compound  space group  system  functional  remark  result
reaction [Ga(H2O)6]³⁺ + HPO4²⁻ ⇌ [Ga(H2PO4)(OH)(H2O)4]⁺ + H2O in aqueous solution  -  ligand, in any protonation state: phosphate  PBE0-D3(BJ)/SMD//B3LYP-D4 with 12 explicit outer waters  the same calculation in ωB97M-V/SMD missed its lab check; the method's mean absolute error on like measurements is 2.2 log units  log K for binding at 25 °C 3.4
amorphous SiO2 slab bearing 4.1 OH per square nanometer of surface  -  band of the O-H stretch of hydrogen-bonded OH bonded to Si (the 3rd highest in wavenumber of 3 such; one mode per cell) at the reacting site after the step O-H* + SiMe3(NMe2) → O-SiMe2(NMe2)* + CH4, slab model with a cell area of 1.5 nm²  r²SCAN+rVV10  such values missed their lab check in r2SCAN+rVV10; one small patch, and a learned potential made the glass; noisy force constants; the product may have lower forms  band position (harmonic approximation) 2391 cm^-1; harmonic vibrational frequency upon H-to-D isotopic substitution 1772 cm^-1
rock-salt TiN  Fm-3m  W on Ti's site  DFT-r2SCAN  not checked against measurements  relaxation volume ΔV_rel 1.1 Å^3; strain derivative of the formation energy under tensile biaxial strain in the (001) plane -31 meV/%; strain coefficient of the formation energy for uniaxial stress along [100], tension positive -13 meV/%
antipolar o-HfO2 (100) film (Pbca, freestanding, 6 cation layers thick)  -  1 O replaced with 1 NH per face per 26 Å² surface unit cell, indices based on a 10.0 × 5.2 × 5.0 Å unit cell  r²SCAN on r²SCAN+rVV10 geometries  not checked against measurements; sensitive to the arrangement of H  magnitude of the vacuum potential step across the slab 0.01 eV
hydroxylated m-ZrO2(-111) with 4.5 bridging OH/nm²  -  MoO2Br2 adsorbed, 1.33 nm² periodic slab model  transition-state theory on r²SCAN+rVV10  not checked against measurements; includes a rearrangement of the surface; the adsorbed molecule has a nearly broken bond  Arrhenius activation energy for molecular desorption (250 °C) 2.59 eV; log10(ν_des / s⁻¹) for desorption of the intact molecule at 250 °C 18.1; log10 of the first-order rate constant for molecular desorption in s⁻¹ at 150 °C -12.7; log10 of the first-order rate constant for molecular desorption in s⁻¹ at 250 °C -6.8; log10 of the first-order rate constant for molecular desorption in s⁻¹ at 350 °C -2.8; log10 of the first-order rate constant for molecular desorption in s⁻¹ at 450 °C 0.1
the gas-phase reaction Cu(OiPr) → Cu(OH) + propene  -  -  ωB97M-V  not checked against measurements  ΔH^‡(298 K), single step 233.9 kJ mol⁻¹; one-step Gibbs energy of the transition state relative to the reactants at 298 K and 1 bar 231 kJ mol⁻¹; one-step Gibbs energy of the transition state relative to the reactants at 500 K and 1 bar 228 kJ mol⁻¹; one-step Gibbs energy of the transition state relative to the reactants at 700 K and 1 bar 226 kJ mol⁻¹; entropy of activation at 298 K and 1 bar (one step) 11 J/(mol K)
1L-MoS2 after adsorption of 2.9 H/nm²  -  in-plane supercell area: 1.40 nm2  r²SCAN+rVV10  -  Q_Bader (mean, before modification) of surface Mo that ends up bonded to 1 added H 1.33 e; avg. Bader partial charge, surface Mo carrying 1 added H, after modification 1.37 e; avg. Mo-S back bond length, surface before modification, intact bonds, surface Mo with 1 added H 2.403 angstrom; average length of the unbroken Mo–S back bonds after surface modification, for surface Mo atoms with 1 added H attached 2.427 angstrom
amorphous In-Ga-Zn oxide (In:Ga:Zn = 4:2:3)  -  O atom (bonded to 3 In; to 3 In and 1 Zn without the defect; 2.57 Å from the defect) at an O vacancy (charge +2; the missing O was bonded to 1 In, 1 Ga and 2 Zn; nearest metals Zn at 2.1 Å, In at 2.5 Å, Ga at 2.6 Å, Zn at 2.7 Å and Zn at 3.5 Å)  DFT-r2SCAN  such values missed their lab check; a learned potential made the glass; includes a lasting rearrangement of the glass  C_Q (e²qQ/h) of ¹⁷O 4.62 MHz; EFG asymmetry parameter η 0.46
amorphous Ga-Zn-O (Ga:Zn = 1:5) containing one interstitial H2 molecule  -  average over sites adjacent to voids  HSE06 + transition-state theory with r²SCAN prefactors  a learned potential made the glass; not checked against measurements  log10 rate constant (s⁻¹) for the lowest-barrier conversion of H2 into one metal-bound H and a hydroxyl, q = 0, T = 100 °C 5.6; log10 rate constant (s⁻¹) for the lowest-barrier conversion of H2 into one metal-bound H and a hydroxyl, q = 0, T = 250 °C 7.4; log10 rate constant (s⁻¹) for the lowest-barrier conversion of H2 into one metal-bound H and a hydroxyl, q = 0, T = 400 °C 8.4
Si–O hydrolysis (cluster: Si(OSiH3)2(OH)-OSiH3, model for: SiO2, reagent and solvent: water)  -  associative pathway in pure water, 3 extra explicit H2O  ωB97M-V/C-PCM//B3LYP-D4  this method missed its lab check; in ωB97M-V/SMD it lies below a neighboring minimum, so is no barrier from that side  ΔG(separated reactants → TS2) at 25 °C (H transfer) 83.7 kJ mol⁻¹; TS3 free energy referenced to the free reactants (H transfer, 25 °C) 76.7 kJ mol⁻¹
gas-phase oxidative addition Rh(hfac)(CO) + NH3 → RhH(hfac)(NH2)(CO)  -  hfac: hexafluoroacetylacetonate  PW6B95-D3(BJ)//ωB97X-D3(BJ)  the same calculation in ωB97M-V missed its lab check on transition metals' reaction enthalpies  enthalpy change of the reaction at 298 K -26.3 kJ mol⁻¹
gaseous C5F10O⁻  -  doublet, anion of: perfluoro(3-methyl-2-butanone)  ωB97X-D3(BJ)  -  Hirshfeld q_min(F) -0.14 e; maximum Hirshfeld atomic charge q_max(F) -0.07 e; Hirshfeld q_min(C) -0.14 e; maximum Hirshfeld atomic charge q_max(C) 0.18 e; q_Hirshfeld(O) -0.38 e; minimum Hirshfeld spin population on any F atom 0.00
sinoite (Si2N2O)  -  nearest-neighbor V_O–V_Si pair, charge 0, spin 1, about C1 symmetry, nucleus: Si with 1 O at 1.63 Å and 3 N at 1.69 to 1.74 Å, 1.69 Å from the atom with the most spin, the higher in isotropic coupling's size of 2 such  DFT-HSE06  the ground state is unsure  spin-up minus spin-down electron count in the atom's Voronoi cell 0.006 electrons; s-projected spin magnetization within the atom's PAW sphere -0.003 electrons; atomic p spin population ρ_p (PAW sphere) -0.005 electrons; integrated d spin density inside the atomic PAW sphere 0.010 electrons
gas-phase reaction Mo(OMe)6 + NH3 → Mo(NH2)(OMe)5 + MeOH  -  -  ωB97M-V//PBE0-D3(BJ)  not checked against measurements  reaction enthalpy ΔH_r at T = 298 K 47.6 kJ mol⁻¹; ΔG_r at 298 K and 1 bar 42 kJ mol⁻¹; ΔG_r at 500 K and 1 bar 37 kJ mol⁻¹; ΔG_r at 700 K and 1 bar 32 kJ mol⁻¹
aqueous reaction HF + Si(OH)3(OSi(OH)2(NHSiH3)) → SiH3(NH2) + Si(OH)3(OSiF(OH)2)  -  1 M undissociated species in pure water, implicit solvent only  r²SCAN-D4/SMD//B3LYP-D4  checked against only a few measurements; the continuum hydrates HF too weakly  reaction free energy at 25 °C -74.2 kJ mol⁻¹
OSG network (SiCOH) of composition Si27C18O45H54 with 1.5 silicon atoms per CH3 group  -  one Ne atom, at the bottleneck in one periodic cell, closest contact 2.48 Å between Ne of the gas and H of the glass, opening centred 2.07 Å from the nearest atom of the undisturbed structure  r²SCAN+rVV10  the glass is a bond-switching model  hop length 3.6 angstrom; greatest start-to-end displacement of an atom of the glass matrix in the activated hop 0.4 angstrom; saddle-point energy of that single hop relative to its higher-energy endpoint (lower-precision settings) 0.02 eV; barrier height of that single hop above the lower of its two minima, at coarser numerical settings 0.06 eV
hydroxylated wurtzite ZnO(0001), with 5.6 bridging OH per nm²  -  S atom (in SH; bonded to H, and to Zn of the surface; accepting an H bond from O) of reacted H2S (split into SH (on Zn) and H (on O)), coverage 0.92 per nm²  r²SCAN ΔSCF on r²SCAN+rVV10 geometries  not checked against measurements; the slab has an unscreened polarization field; other products may be lower  S 2p3/2 chemical shift referenced to the sulfur atom bonded to 2 H in the free H2S molecule -4.90 eV; initial-state component of the S 2p3/2 binding energy shift with respect to S coordinated by 2 H atoms in gaseous H2S -2.45 eV; S 2p3/2 BE shift due to final-state effects, referenced to S with 2 bonded H neighbors in H2S vapor -2.45 eV
zincblende GaAs  F-43m  As_Ga, charge +1, spin 1/2, about Td symmetry, nucleus: Ga with 4 As at 2.45 to 2.46 Å, 4.63 Å from the atom with the most spin, mean of 12 alike  DFT-HSE06  -  spin-up minus spin-down electron count in the atom's Voronoi cell 0.000 electrons
H-covered Ge(110)  -  reaction SiCl2(g) + H* → SiHCl2* (insertion in a surface bond) at a surface Ge atom, 1.36 nm² cell  rev-vdW-DF2//r²SCAN+rVV10  not checked against measurements  activation energy from the adsorbed state 0.72 eV; ΔE‡ measured from the infinitely separated reactants 0.13 eV; activation energy of the reverse reaction 1.90 eV
two-atom system of uncharged As and Ag in free space  -  lowest state found, E(AB) − E(A) − E(B)  scalar-relativistic LDA  not checked against measurements  two-body interaction energy at 0.8 Å separation 444.6 eV; two-body interaction energy at 0.9 Å separation 278.1 eV; two-body interaction energy at 1 Å separation 171.7 eV; two-body interaction energy at 1.1 Å separation 105.4 eV; two-body interaction energy at 1.2 Å separation 64.72 eV; two-body interaction energy at 1.3 Å separation 39.73 eV
Cu self-adatom at a close-packed step on Cu(100), Ti impurities filling alternate edge positions  -  -  transition-state theory on r²SCAN+rVV10 with PBEsol's prefactor  this method missed its lab check on barriers; the added element's arrangement is assumed  ledge-diffusion hop rate per path along the step bottom at 25 °C 23000 s⁻¹; ledge-diffusion hop rate per path along the step bottom at 100 °C 1e+06 s⁻¹; ledge-diffusion hop rate per path along the step bottom at 250 °C 7.9e+07 s⁻¹; ledge-diffusion hop rate per path along the step bottom at 400 °C 8.7e+08 s⁻¹
gaseous Co(PF3)2⁺  -  triplet, cation of: bis(trifluorophosphine)cobalt  ωB97X-D3(BJ)  -  distance between the central Co atom and a coordinating P atom 2.278 angstrom; P–Co–P interatomic angle 179 degrees
two-atom system of uncharged Na and Ni in free space  -  lowest state found, E(AB) − E(A) − E(B)  scalar-relativistic LDA  not checked against measurements  two-body interaction energy at 1.6 Å separation 1.470 eV; two-body interaction energy at 1.8 Å separation -0.243 eV; two-body interaction energy at 2 Å separation -1.315 eV; two-body interaction energy at 2.2 Å separation -1.807 eV
wurtzite GaN  P6_3mc  nearest-neighbor Mn_Ga–V_Ga pair, net magnetization 2 μB (q = -1), 3 μB (q = -2)  DFT-HSE06  the spin is unsure; may be a broken-symmetry spin state; the carrier changes its orbital on the way; such barriers missed their lab check, and real ones can be far lower  Marcus barrier for electron capture in charge state -1 0.27 eV; Marcus barrier for hole capture in charge state -2 0.64 eV